Crystal  Space group  Case  Method  Work function [eV]  experiment
BaPtSi<sub>3</sub> (1 0 0)  I4mm  thickness t = 4.4 Å  WC  3.14  -
aluminum (Al)  Fm-3m  (3 1 1)-oriented surface, thickness t = 10.9 Å  LDA  4.19  Al (Fm-3m): work function 4.1 eV (gate electrode metal)